Calculated properties

Formula, Case, Functional, Remark, "E_seg at the most favorable segregation site, relative to a substitutional site in bulk Mo (negative if bound) [eV]"
Sc at the Σ3 (111)[1-10] symmetric tilt grain boundary in bcc Mo, one solute atom per 0.69 nm², RPBE, the same calculation in r2SCAN missed its lab check, -0.41